According to r2SCAN, MoS3SeW (#156) has a computed smallest direct gap of 1.759 eV.